According to r²SCAN, neutral C on the As site (CAs) in Hf4InC2As in P-6m2, no. 187 (32-atom cell) has a density of states within about 0.4 eV of the Fermi level of 0.382 states/eV per atom.
At the r²SCAN level, Hf4RuZn3 in P4/mmm, no. 123 shows an energy of formation of -0.38 eV per atom.
According to r²SCAN, MnTi3C2As2 in P3m1, no. 156 has a density of states within about 0.4 eV of the Fermi level of 0.423 states/eV per atom, a spin polarisation near the Fermi level of -11.61 % and a largest spin moment on one atom of 2.433 μB.
At the r2SCAN+SOC level, the (001) surface of YAu2 in I4/mmm (13.4 Å film) shows a work function of 4.75 eV.
According to MS2, ZrSSe in P2/m, no. 10 has a computed widest gap near the Fermi level of 0.657 eV and a computed gap between filled and empty levels of 0.657 eV. Experiment gives ZrSSe (P-3m1) a band gap of 1.46 eV (single crystal, n-type, approximate).
According to r²SCAN, AgAuTe in C2/m, no. 12 (remark: doubtful: it relaxed to a cell whose proportions differ from the given one's by over 8%) has a volume of 25.4 Å³ per atom.
At the PBEsol level, a substitutional Rh impurity at the Pt site (RhPt) in PtNi3CuAl3 in P4mm, no. 99 (1 in 4) shows a substitution energy of 0.12 eV.
According to PET-OMat-S (machine-learned potential), the hexagonal GdPdAl(10-10) surface (18.5 Å film) has a surface energy of 1.06 J/m².
According to LDA, the ordered Hg0.5Zn0.5Se(110) surface in I-42d, no. 122 (10.4 Å film) has an electron affinity of 4.88 eV.
According to LAK, Mg2LaPd in Cmcm (remark: doubtful: it includes the strain energy of another functional's geometry) has an energy of formation of -0.52 eV per atom.
According to r2SCAN+D3(BJ)-ATM, an atomically thin sheet of SbSeCl in C2/m, no. 12 (1 layer) has an ionization potential of 6.27 eV.
According to r²SCAN, the ordered Hf0.5Ti0.5Ni(11-20) surface in R-3m, no. 166 (4.1 Å film) has a work function of 3.71 eV.
According to r2SCAN+rVV10, the MoCu(110) surface in P4/mmm, no. 123 (3.6 Å film) (remark: doubtful: it includes the strain energy of another functional's geometry) has a surface energy of 2.32 J/m².
According to r²SCAN, Ca3Pd2Sn3 in C2/m, no. 12 has an elastic Debye temperature of 243.5 K.
At the PET-MAD-S 1.6 (machine-learned potential) level, Sr6AsP2At3 in C2/m, no. 12 shows a volume of 37.2 Å³ per atom.
According to MACE-MPA-0 (machine-learned potential), HfPt2Au in P4/mmm, no. 123 has a lowest optical phonon at the zone centre (negative if imaginary) of 85.74 cm⁻¹.